| crystal | system | method | DOS within ~0.2 eV of EF [states/eV per atom] |
|---|---|---|---|
| V2MoReS8 | free-standing 2D crystal, uniaxial strain εyy = +4.5%, y in-plane and ⊥ shortest lattice vector | GGA-PBEsol | 0.315 |